substrate-free brookite-type TiO$_2$ film ((100) orientation, 6 cation layers), indexing cell: 9.2 × 5.4 × 5.1 Å, in-plane lattice: relaxed, reference area: as cut, surfaces: bare | HSE06 on r²SCAN+rVV10 geometries (remark: not checked against measurements; these methods wrongly put other TiO2 phases below rutile) | energy relative to the bulk rutile (P42/mnm) phase: 224.7 meV per cation | energy of the crystal that it was cut from relative to the bulk rutile (P42/mnm) phase: -41.7 meV per cation